* Bi2Mn5O12 [R-3]: r2SCAN (remark: the magnetic order is undecided) largest atomic moment 3.88 μB, magnetisation 0.34 T, lead of parallel spins over the best other order -28 meV per magnetic atom
* triclinic Rb₂PbCrBr₆ [No. 2]: r2SCAN+rVV10 density 4.69 g/cm³, energy above competing phases 9 meV/atom, cohesive energy 3.17 eV/atom
* Li2GaAlSe4 [I-4]: HSEsol volume 23 Å³/atom
* monoclinic Ag₃Ta₅S₁₂ [No. 8]: r2SCAN volume 21 Å³/atom
* hexagonal LaHgGa [No. 186]: r2SCAN formation energy -0.7 eV/atom
* orthorhombic PuNb₂O₆ [No. 26]: PET-OMat, harmonic, on a structure that the potential relaxed and DFT didn't lowest optical phonon at Γ (negative if imaginary) by a learned potential 68 cm⁻¹, highest phonon at Γ without the LO shift by a learned potential 773 cm⁻¹, lowest phonon among the waves that double the cell (negative if imaginary) by a learned potential 32 cm⁻¹, most imaginary phonon (negative, or 0 if there is none) by a learned potential 0 cm⁻¹, top of the phonon spectrum by a learned potential 773 cm⁻¹, mean phonon frequency by a learned potential 301 cm⁻¹
* TlAl(SO4)2 [R-3m]: HSE06 theoretical least direct gap 6.00 eV
* Zr2RuCd [Fm-3m]: r2SCAN volume 19 Å³/atom